First-principles data

(110) Br₅In₂K₃ surface (I4/mmm, no. 139), film thickness 6.5 Å
functional: HSE06
electron affinity: 1.7 eV

(100) MgSb₂Sr₂ surface (Cmc2₁, no. 36), film thickness 9.5 Å
functional: PBEsol
electron affinity: 3.1 eV

As₂S₂Se, point defect P_{As} (site 2 of 2) in a sheet, on 1 of 8 sublattice sites
functional: HISS
remark: doubtful
electron affinity: 3.2 eV

strontium metasilicate (SrSiO₃) (Pna2₁, no. 33), (010)-oriented surface, film thickness 5.6 Å
functional: HLE17
electron affinity: 1.8 eV

(11-20) Ag₂NaSe₂Tl surface (P-3m1, no. 164), film thickness 6.7 Å
functional: WC
electron affinity: 4.1 eV

tetragonal antiperovskite ClHLi₂O, two-dimensional structure, 1L
functional: r2SCAN+D3(BJ)
remark: doubtful
electron affinity: 4.5 eV

(100) Na₂O₄PTl surface (I-42m, no. 121), film thickness 11.2 Å
functional: PBEsol
electron affinity: 3.2 eV

(100) BeCdSe₂ surface (Pna2₁, no. 33), film thickness 13.5 Å
functional: HSE06
electron affinity: 3.5 eV